Computed values

At the DFT-PBEsol level, wurtzite-structure ZnO with 8.33% of its cation sites occupied by Cd ((0001) film at +1% biaxial strain, one quasi-random Zn44Cd4O48 cell, uniform polarization reversal through the layered hexagonal structure) (remark: not checked against measurements) shows a switching barrier of 194.3 meV per formula unit, an energy of the reversed state relative to the start, with the dopants left in place of 0.0 meV per formula unit and a spontaneous polarization (half the charge switched along c) of 79.4 μC/cm².
At the HSE06 on r²SCAN+rVV10 geometries level, polar orthorhombic (Pca21) HfO2 with Al on 3.12% of the cation sites and V on 3.12% of the cation sites (stress-free, one quasi-random Hf30AlVO64 cell, uniform polarization reversal with oxygen crossing the cation planes, through Pbcm) (remark: not checked against measurements) shows a switching barrier of 189.0 meV per formula unit.
At the HSE06 on r²SCAN+rVV10 geometries level, wurtzite GaN with Sr on 12.5% of the cation sites and Ge on 12.5% of the cation sites (stress-free, one quasi-random Ga36Sr6Ge6N48 cell, uniform polarization reversal through the layered hexagonal structure) (remark: not checked against measurements) shows a switching barrier of 438.9 meV per formula unit.
According to DFT-PBEsol, wurtzite AlN co-doped with Li (8.33% of cation sites) and V (8.33% of cation sites) (stress-free, one quasi-random Al40Li4V4N48 cell, uniform polarization reversal through the layered hexagonal structure) (remark: not checked against measurements; a structure has almost no gap, so the k-mesh may be too coarse) has a switching barrier of 59.2 meV per formula unit and an energy of the reversed state relative to the start, with the dopants left in place of -7.0 meV per formula unit.
According to HSE06 on r²SCAN+rVV10 geometries, wurtzite GaN co-doped with Sr (4.17% of cation sites) and Hf (4.17% of cation sites) (stress-free, one quasi-random Ga44Sr2Hf2N48 cell, lowest unconstrained path found for polarization reversal in 48 formula units) (remark: not checked against measurements) has a switching barrier of 95.0 meV per formula unit.
According to DFT-r2SCAN, polar orthorhombic (Pca21) ZrO2 with Ho on 6.25% of the cation sites and compensating vacancies on 1.56% of the O sites (stress-free, one quasi-random Zr30Ho2O63 cell, lowest unconstrained path found for polarization reversal in 32 formula units) (remark: not checked against measurements) has a switching barrier of 27.9 meV per formula unit.
At the DFT (LDA) level, Al-doped polar orthorhombic Hf0.5Zr0.5O2 (Pca2₁) with Al on 6.25% of cation sites and charge-compensating vacancies on 1.56% of O sites ((001) film at +1% biaxial strain, one quasi-random Hf15Zr15Al2O63 cell, uniform polarization reversal with the polar and spacer layers swapping roles) (remark: not checked against measurements) shows a switching barrier of 27.8 meV per formula unit, an energy of the reversed state relative to the start, with the dopants left in place of 19.9 meV per formula unit and a spontaneous polarization (half the charge switched along c) of 42.9 μC/cm².
According to DFT (LDA), cation-codoped polar orthorhombic ZrO2 containing Sc (6.25% of cation sites) and V (6.25% of cation sites) (stress-free, one quasi-random Zr28Sc2V2O64 cell, uniform polarization reversal with the polar and spacer layers swapping roles) (remark: not checked against measurements) has a switching barrier of 16.9 meV per formula unit, an energy of the reversed state relative to the start, with the dopants left in place of -3.2 meV per formula unit and a spontaneous polarization (half the charge switched along c) of 48.5 μC/cm².
According to DFT-r2SCAN, cation-codoped polar orthorhombic ZrO2 containing Y (3.12% of cation sites) and V (3.12% of cation sites) (stress-free, one quasi-random Zr30YVO64 cell, uniform polarization reversal through the tetragonal structure) (remark: not checked against measurements) has a switching barrier of 21.4 meV per formula unit, an energy of the reversed state relative to the start, with the dopants left in place of -4.6 meV per formula unit and a spontaneous polarization (half the charge switched along c) of 45.6 μC/cm².
According to DFT-PBEsol, wurtzite GaN co-doped with Li (12.5% of cation sites) and P (12.5% of cation sites) (stress-free, one quasi-random Ga36Li6P6N48 cell, lowest unconstrained path found for polarization reversal in 48 formula units) (remark: not checked against measurements) has a switching barrier of 86.2 meV per formula unit.
According to r²SCAN+rVV10, polar orthorhombic (Pca21) Hf0.5Zr0.5O2 with Ba on 3.12% of the cation sites and compensating vacancies on 1.56% of the O sites ((001) film at +2% biaxial strain, one quasi-random Zr16Hf15BaO63 cell, uniform polarization reversal with the polar and spacer layers swapping roles) (remark: not checked against measurements; the path passes a structure below both polar states) has a switching barrier of 23.0 meV per formula unit.
At the DFT-r2SCAN level, wurtzite AlN co-doped with Zn (25% of cation sites) and Ge (25% of cation sites) (stress-free, one quasi-random Al24Zn12Ge12N48 cell, uniform polarization reversal through the layered hexagonal structure) (remark: not checked against measurements) shows a switching barrier of 386.3 meV per formula unit, an energy of the reversed state relative to the start, with the dopants left in place of 7.3 meV per formula unit and a spontaneous polarization (half the charge switched along c) of 135.6 μC/cm².
At the DFT-PBEsol level, polar orthorhombic (Pca21) HfO2 with Ba on 6.25% of the cation sites and compensating vacancies on 3.12% of the O sites ((111) film at +2% biaxial strain, one quasi-random Hf30Ba2O62 cell, lowest unconstrained path found for polarization reversal in 32 formula units) (remark: not checked against measurements) shows a switching barrier of 46.5 meV per formula unit.
At the DFT-PBEsol level, cation-codoped polar orthorhombic ZrO2 containing Al (6.25% of cation sites) and W (3.12% of cation sites) (stress-free, one quasi-random Zr29Al2WO64 cell, lowest unconstrained path found for polarization reversal in 32 formula units) (remark: not checked against measurements) shows a switching barrier of 11.9 meV per formula unit.
At the HSE06 on r²SCAN+rVV10 geometries level, polar orthorhombic (Pca21) ZrO2 with Ti on 12.5% of the cation sites ((111) film at -2% biaxial strain, one quasi-random Zr28Ti4O64 cell, lowest unconstrained path found for polarization reversal in 32 formula units) (remark: not checked against measurements) shows a switching barrier of 22.9 meV per formula unit.
According to DFT-PBEsol, Pca2₁ Hf0.5Zr0.5O2 ((011) film at 0% biaxial strain, one quasi-random Hf16Zr16O64 cell, uniform polarization reversal with oxygen crossing the cation planes, through Pbcm) (remark: not checked against measurements) has a switching barrier of 155.0 meV per formula unit and a spontaneous polarization (half the charge switched along c) of 66.9 μC/cm².
According to DFT-PBEsol, wurtzite AlN with Mg on 16.7% of the cation sites and Zr on 16.7% of the cation sites ((0001) film at +3% biaxial strain, one quasi-random Al32Mg8Zr8N48 cell, lowest unconstrained path found for polarization reversal in 48 formula units) (remark: not checked against measurements) has a switching barrier of 39.5 meV per formula unit.
At the r²SCAN+rVV10 level, wurtzite AlN with Zn on 16.7% of the cation sites and Ti on 16.7% of the cation sites ((0001) film at 0% biaxial strain, one quasi-random Al32Zn8Ti8N48 cell, lowest unconstrained path found for polarization reversal in 48 formula units) (remark: not checked against measurements) shows a switching barrier of 91.1 meV per formula unit.